At the r2SCAN on HSE06 geometries level, Ba on Hf's site next to interstitial Cu in monoclinic HfO2 (space group P21/c) (charge +1, spin 1, about C1 symmetry, nucleus: Ba with 8 O at 2.38 to 3.25 Å, part of the defect, 3.16 Å from the atom with the most spin) shows a CQ(¹³⁷Ba) of -128 MHz and a site spin magnetisation (Voronoi-cell integration) of 0.025 electrons.